r2SCAN run on amorphous In-Ga-Zn-O (In:Ga:Zn = 2:3:1), Zn atom (bonded to 5 O; to 4 O without the defect; 2.34 Å from the defect) at interstitial H (charge -1; as a hydroxyl; nearest metals Zn at 2.3 Å, Zn at 2.4 Å, In at 2.6 Å, Ga at 2.6 Å and Ga at 2.7 Å) (remark: not checked against measurements; a learned potential made the glass; metals trap two of the electrons, and in HSE06 such forms are almost never as stable as charge +1; includes a lasting rearrangement of the glass; without the cell's charged background, about 0.2 eV higher per unit of positive charge; with the core hole its sign may differ) finished: Zn 1s XPS binding energy shift (initial-state approximation) referenced to the mean of all Zn sites in the defect-free film = 0.22 eV, ΔEB(Zn 1s, initial state) with respect to the same site in the defect-free cell = 0.06 eV
ωB97X-D3(BJ) run on gas-phase abstraction W((CH3)3CN)2(N(CH3)2)2 + CH3 → W((CH3)3CN)2(CH3NCH2)(N(CH3)2) + CH4 finished: q_Hirshfeld(W) in product 1 = 0.65 e, newly formed C–H bond distance in product 2 = 1.10 angstrom, C-H Mayer BO (bond formed, product 2) = 1.00, Hirshfeld (stockholder) charge on the second product's C atom = -0.17 e
HSE06 run on bixbyite Y₂O₃, Zr–vacancy defect pair (Zr_Y–V_O), charge 0, spin 1/2, on the Y site with 6 O at a mean 2.28 Å, about C1 symmetry, nucleus: O with 1 Zr at 2.14 Å and 3 Y at 2.24 to 2.30 Å, 2.14 Å from the atom with the most spin finished: smallest-magnitude principal value of the ¹⁷O hyperfine tensor = -0.03 MHz, ¹⁷O A-tensor eigenvalue of intermediate magnitude = -0.70 MHz, largest-magnitude principal value of the ¹⁷O hyperfine tensor = -11.7 MHz, A_iso^core(¹⁷O) = 1.99 MHz
ωB97M-V/SMD//B3LYP-D4 run on the aqueous cleavage of the B-O bond of B(OH)2-OSi(OH)3 (a cluster model of borosilicate glass) by HF2⁻, 4 further explicit waters, etchant at 1 mol/L, associative path (remark: this method missed its lab check) finished: effective activation Gibbs energy at 25 °C (maximum rise above the lowest preceding minimum, reactants included) = 37.4 kJ mol⁻¹, log10 of the Eyring rate constant per bond (s⁻¹) at 25 °C and 1 M etchant = 6.2, log10 of the dilute-limit bimolecular TST rate constant per bond in M⁻¹ s⁻¹ at 25 °C = 6.2
harmonic transition-state theory on optB88-vdW//rev-vdW-DF2 run on surface reaction Si₂Cl₆* → SiCl₂SiCl₃* + Cl* on silicon-terminated C54-TiSi₂(111) precovered with 8.8 chlorine atoms/nm², A = 1.36 nm² (remark: the same calculation in rev-vdW-DF2 missed its lab check on clean surfaces' barriers; the layer has a lower arrangement that the search missed; the surface itself rearranges; counts from the reactant's rearranged layer; the search may have missed a lower arrangement of the layer; may include a further rebuilding of the surface; may be too fast, as any rise to the separated fragments isn't counted) finished: decadic logarithm of the reactive sticking coefficient at 300 °C in the absence of blocking by the layer = -16.1
HSE06 run on C on N's site with added H near the interface of Al2O3 on GaN(0001), 6.1 Å into the GaN from interface 2, the N face, (000-1), of GaN against Al2O3 (remark: one site in one model; one charge is only metastable; the passivant doesn't stay bonded at the defect; this method missed its lab check) finished: Et − Ev (+1/0), GaN = -0.34 eV
rev-vdW-DF2 run on one Hf atom on free-standing monolayer 1H-TaS2 with O in place of one S of the upper face, where it lands from below (remark: the same calculation in r2SCAN+rVV10 missed its lab check) finished: height above the mid-plane of the sheet = -2.41 angstrom
HSE06 on r2SCAN geometries run on amorphous Ga-Zn-O with Ga:Zn = 1:5, O atom (bonded to 1 Ga and 3 Zn; 3.58 Å from the defect) at interstitial H (charge -1; as a hydroxyl; nearest metals Zn at 2.3 Å, Zn at 2.4 Å, Zn at 2.5 Å, Ga at 2.5 Å and Zn at 2.7 Å) (remark: such values missed their lab check; a learned potential made the glass; metals trap two of the electrons, and in HSE06 such forms are almost never as stable as charge +1; includes a lasting rearrangement of the glass) finished: oxygen-17 quadrupolar coupling C_Q = 3.68 MHz
optB88-vdW//rev-vdW-DF2 run on reaction HfH(cyclo[CCHCHCHCH])(Cp)* → HfH(Cp)* + cyclo[CCHCHCHCH]* on Hf/N-terminated HfN(100) (remark: the same calculation in rev-vdW-DF2 missed its lab check; the saddle has no imaginary mode on a rigid slab) finished: transition-state energy relative to the adsorbed reactant = 1.50 eV
DD-PBE0 on HSE06 geometries run on C (Fd-3m), Be on C's site next to Ge on C's site, charge -1, spin 1/2, about C3v symmetry, nucleus: C with 4 C at 1.52 to 1.56 Å, 2.67 Å from the atom with the most spin, mean of 3 alike finished: A_iso(¹³C) = 9.34 MHz, anisotropic ¹³C HFC A_aniso (A∥ = A_iso + 2A_aniso) = 1.79 MHz, spin density integrated over the atom's Voronoi cell = 0.014 electrons
r2SCAN run on HfZrO4 (Pc), C on O's site next to La on Hf's site, polar orthorhombic phase, Hf and Zr in alternate (001) planes, charge -1, on the O site with 2 Hf at 2.12 to 2.24 Å and 2 Zr at 2.15 to 2.26 Å (remark: such values missed their lab check, which had only other elements; the frozen core may make Hf's shifts 10 to 20% too large) finished: initial-state Hf 4f core-level binding energy shift relative to the pristine crystal for an atom 2.6 Å from the defect center = -0.74 eV
HSE06-D3//r2SCAN+rVV10 run on W(CO)₆/hydroxylated m-HfO₂(001), bridging OH density 7.6 nm⁻², undissociated, 0.95 molecules/nm² (remark: not checked against measurements) finished: adsorbate binding energy Eb (more negative = stronger binding) = -0.87 eV
HSE06-D3(BJ)//r2SCAN+rVV10 run on SiO₂(101) (α-cristobalite, 4.9 single silanols/nm²), reaction O-Ta(NtBu)(NMe2)2* + NH3 → O-Ta(NtBu)(NH2)(NMe2)* + HNMe2 (co-reactant's ligand exchange; following O-H* + Ta(NtBu)(NMe2)3 → O-Ta(NtBu)(NMe2)2* + HNMe2; the grafted Ta is bonded to one O of the surface), simulation cell of area 1.63 nm² finished: theoretical band gap of the thin slab before the reaction step (surface states included) = 5.11 eV, highest occupied level of the slab relative to the vacuum level before the reaction = -5.97 eV, slab ε_LUMO referenced to the vacuum level (before reaction) = -0.86 eV, theoretical gap between the highest occupied and lowest unoccupied levels of the thin slab at the transition state (surface states included) = 5.05 eV, theoretical gap between the highest occupied and lowest unoccupied levels of the reacted thin slab (surface states included, any gaseous product removed) = 5.46 eV, highest occupied orbital energy E_HOMO of the reacted slab (vacuum level at zero, any gaseous product desorbed) = -6.37 eV
PBE0-D3(BJ)/SMD//B3LYP-D4 run on aqueous oxidation of the Si-As bond of SiH2(OH)-AsH2 (a cluster model of arsenic-doped silicon) by H2O2 with HF, 3 additional explicit waters, 1 M preassociated etchant, alternative (not the lowest) path, multistep oxidation (remark: this method missed its lab check) finished: effective activation Gibbs energy at 25 °C (maximum rise above the lowest preceding minimum, reactants included) = 71.5 kJ mol⁻¹
ωB97X-D3(BJ) run on gaseous Hf(vinyl)(NMe2)3⁺, doublet, cation of: tris(dimethylamido)(vinyl)hafnium finished: maximum N-Hf-N angle = 113 degrees
r2SCAN run on amorphous In-Zn oxide (In:Zn = 2:1), O atom (bonded to 2 In and 2 Zn; 3.85 Å from the defect) at an O vacancy with one H 3.8 Å away (charge -1; as H on metal; the missing O was bonded to 3 In and 1 Zn; the metals nearest to the vacant site are Zn at 1.8 Å, In at 1.8 Å, In at 2.2 Å, Zn at 2.9 Å and In at 3.2 Å) (remark: such values missed their lab check; a learned potential made the glass; it may ionize in a larger cell; metals trap two of the electrons, and in HSE06 such forms are almost never as stable as charge +1) finished: oxygen-17 quadrupolar coupling C_Q = 2.27 MHz, asymmetry parameter η of the electric field gradient tensor = 0.72